Calculated properties

alpha-Al$_{2}$O$_{3}$ in R-3c, O self-interstitial neighboring a C substitutional on Al, charge -1, atom: Al with 6 O at 1.82 to 2.20 Å, 3.2 Å from the defect / r²SCAN / ground-state Bader charge of Al 2.51 e / Bader charge difference Δq of Al (defective minus pristine crystal) 0.00 e